{"compound": "SiGe₃O₈", "space_group": "#156", "method": "LDA", "remark": "doubtful: the cell and its end members may not have kept one structure", "energy of mixing from SiO2 and GeO2 in the P63/mmc structure [meV/atom]": 8.981}